- YBiO3 (Pnma, no. 62): DFT (r2SCAN) F_vib including zero-point energy at 50 K 50 meV/atom, F_vib including zero-point energy at 100 K 47 meV/atom, F_vib including zero-point energy at 200 K 34 meV/atom, F_vib including zero-point energy at 298 K 11 meV/atom, F_vib including zero-point energy at 600 K -96 meV/atom, F_vib including zero-point energy at 1000 K -296 meV/atom
- CsK2Sb (Fm-3m): r2SCAN+rVV10 F_vib including zero-point energy at 50 K 12 meV/atom, F_vib including zero-point energy at 100 K 2 meV/atom, F_vib including zero-point energy at 200 K -34 meV/atom, F_vib including zero-point energy at 298 K -83 meV/atom, F_vib including zero-point energy at 600 K -276 meV/atom, F_vib including zero-point energy at 1000 K -592 meV/atom
- CdInSbSe (R3m, no. 160): r2SCAN+rVV10 F_vib including zero-point energy at 50 K 20 meV/atom, F_vib including zero-point energy at 100 K 12 meV/atom, F_vib including zero-point energy at 200 K -17 meV/atom, F_vib including zero-point energy at 298 K -57 meV/atom, F_vib including zero-point energy at 600 K -225 meV/atom, F_vib including zero-point energy at 1000 K -508 meV/atom
- Gd3MnGaS7 (P63, no. 173): DFT (r2SCAN) F_vib including zero-point energy at 50 K 35 meV/atom, F_vib including zero-point energy at 100 K 32 meV/atom, F_vib including zero-point energy at 200 K 14 meV/atom, F_vib including zero-point energy at 298 K -14 meV/atom, F_vib including zero-point energy at 600 K -141 meV/atom, F_vib including zero-point energy at 1000 K -369 meV/atom
- AuGaO2 (P63/mmc, no. 194): DFT (r2SCAN) F_vib including zero-point energy at 50 K 59 meV/atom, F_vib including zero-point energy at 100 K 57 meV/atom, F_vib including zero-point energy at 200 K 45 meV/atom, F_vib including zero-point energy at 298 K 26 meV/atom, F_vib including zero-point energy at 600 K -72 meV/atom, F_vib including zero-point energy at 1000 K -257 meV/atom
- Ta2O5 (C2/m, no. 12): r2SCAN+rVV10 F_vib including zero-point energy at 50 K 68 meV/atom, F_vib including zero-point energy at 100 K 66 meV/atom, F_vib including zero-point energy at 200 K 56 meV/atom, F_vib including zero-point energy at 298 K 39 meV/atom, F_vib including zero-point energy at 600 K -50 meV/atom, F_vib including zero-point energy at 1000 K -223 meV/atom
- Na5InS4 (P21/m, no. 11): DFT (r2SCAN) F_vib including zero-point energy at 50 K 31 meV/atom, F_vib including zero-point energy at 100 K 28 meV/atom, F_vib including zero-point energy at 200 K 9 meV/atom, F_vib including zero-point energy at 298 K -21 meV/atom, F_vib including zero-point energy at 600 K -155 meV/atom, F_vib including zero-point energy at 1000 K -392 meV/atom
- In4GeS4 (Pa-3, no. 205): DFT (r2SCAN) F_vib including zero-point energy at 50 K 32 meV/atom, F_vib including zero-point energy at 100 K 28 meV/atom, F_vib including zero-point energy at 200 K 7 meV/atom, F_vib including zero-point energy at 298 K -23 meV/atom, F_vib including zero-point energy at 600 K -160 meV/atom, F_vib including zero-point energy at 1000 K -401 meV/atom
- Sn3W(PO4)6 (R3, no. 146): DFT (r2SCAN) F_vib including zero-point energy at 50 K 94 meV/atom, F_vib including zero-point energy at 100 K 93 meV/atom, F_vib including zero-point energy at 200 K 85 meV/atom, F_vib including zero-point energy at 298 K 72 meV/atom, F_vib including zero-point energy at 600 K -1 meV/atom, F_vib including zero-point energy at 1000 K -148 meV/atom
- Mn3Sn2 (Pnma, no. 62): DFT (r2SCAN) F_vib including zero-point energy at 50 K 27 meV/atom, F_vib including zero-point energy at 100 K 23 meV/atom, F_vib including zero-point energy at 200 K 2 meV/atom, F_vib including zero-point energy at 298 K -31 meV/atom, F_vib including zero-point energy at 600 K -173 meV/atom, F_vib including zero-point energy at 1000 K -422 meV/atom
- NiSnSbO6 (C2/c): r2SCAN+U F_vib including zero-point energy at 50 K 68 meV/atom, F_vib including zero-point energy at 100 K 66 meV/atom, F_vib including zero-point energy at 200 K 58 meV/atom, F_vib including zero-point energy at 298 K 42 meV/atom, F_vib including zero-point energy at 600 K -42 meV/atom, F_vib including zero-point energy at 1000 K -209 meV/atom
- AuCr2Se4 (Fd-3m, no. 227): DFT (r2SCAN) F_vib including zero-point energy at 50 K 29 meV/atom, F_vib including zero-point energy at 100 K 24 meV/atom, F_vib including zero-point energy at 200 K 3 meV/atom, F_vib including zero-point energy at 298 K -29 meV/atom, F_vib including zero-point energy at 600 K -170 meV/atom, F_vib including zero-point energy at 1000 K -417 meV/atom
- ZnCo3O7 (R-3): r2SCAN+U F_vib including zero-point energy at 50 K 80 meV/atom, F_vib including zero-point energy at 100 K 80 meV/atom, F_vib including zero-point energy at 200 K 74 meV/atom, F_vib including zero-point energy at 298 K 62 meV/atom, F_vib including zero-point energy at 600 K -7 meV/atom, F_vib including zero-point energy at 1000 K -152 meV/atom
- Ag2ZnSnTe4 (I-42m, no. 121): r2SCAN+rVV10 F_vib including zero-point energy at 50 K 18 meV/atom, F_vib including zero-point energy at 100 K 9 meV/atom, F_vib including zero-point energy at 200 K -22 meV/atom, F_vib including zero-point energy at 298 K -65 meV/atom, F_vib including zero-point energy at 600 K -240 meV/atom, F_vib including zero-point energy at 1000 K -533 meV/atom
- Mg2ZnSe2S (Cmc21, no. 36): DFT (r2SCAN) F_vib including zero-point energy at 50 K 36 meV/atom, F_vib including zero-point energy at 100 K 32 meV/atom, F_vib including zero-point energy at 200 K 15 meV/atom, F_vib including zero-point energy at 298 K -13 meV/atom, F_vib including zero-point energy at 600 K -140 meV/atom, F_vib including zero-point energy at 1000 K -367 meV/atom
- CaPtO3 (Cmcm): DFT (r2SCAN) F_vib including zero-point energy at 50 K 69 meV/atom, F_vib including zero-point energy at 100 K 68 meV/atom, F_vib including zero-point energy at 200 K 60 meV/atom, F_vib including zero-point energy at 298 K 45 meV/atom, F_vib including zero-point energy at 600 K -35 meV/atom, F_vib including zero-point energy at 1000 K -197 meV/atom